Q: What does r2SCAN meta-GGA give for CaCrF6 (R-3m) (remark: without LO-TO splitting)?
A: The top zone-centre optical mode is 650 1/cm.

Task: estimate the r2SCAN+rVV10 result for Ca2Ga2Al2Se7S (Pm).
Answer: electron effective mass 0.45 m₀

Q: What does r2SCAN+rVV10 give for Hf2Mo (I4/mmm, tetragonal) (in the Ti2Mo lattice)?
A: The N(E) within ~0.2 eV of E_F is 1.210 states/eV per atom and the mean Fermi speed is 3.936 10⁵ m/s.

Q: What does PET-OMAD-S (machine-learned potential) give for Cu3Si2 (C2/m)?
A: The bulk modulus B_0 is 134 GPa.